Compound  Case  Theory  Remark  Mean Bader charge of Be [e]
beryllium-doped tetragonal Hf0.5Zr0.5O2 (space group P42/nmc) with Be on 3.12% of its cation sites and compensating vacancies on 1.56% of its O sites  polar-phase (001) in-plane lattice, ε_∥ = 0%, this phase in its lowest-energy epitaxial orientation, single quasirandom Zr16Hf15BeO63 supercell  r2SCAN+rVV10  the tetragonal cell is distorted, and is tetragonal only on average  1.76